First-principles data

1. In6AsP5 (P31m): PET-OMat-S+D3(BJ) (machine-learned potential) ΔH_f -0.18 eV atom⁻¹
2. tetragonal Co2PtAl3 (P4/mmm): HISS calculated VBM–CBM gap 0.00 eV
3. B2NP (R3m): HSE calculated VBM–CBM gap 1.09 eV
4. monoclinic Cs2K2OsO4 (C2/m), Sb on the Os site (Sb_Os), 1 in 4: SCAN+rVV10 net spin magnetization integrated over the cell 7 μ_B, maximum site-projected spin moment 1.306 μ_B